{"formula": "cubic SrHfO₃", "xc": "WC", "volume [Å³/atom]": 13.9}